DFT results

When Cd2HgZnTe4 (space group Pm) is calculated with rev-vdW-DF2, the ΔH_mix relative to Cd3ZnTe4 (Amm2) and Hg3ZnTe4 (Amm2) is 1.384 meV per atom. When CdHg2ZnTe4 (space group #38) is calculated with rev-vdW-DF2, the ΔH_mix relative to Cd3ZnTe4 (Amm2) and Hg3ZnTe4 (Amm2) is 1.509 meV per atom.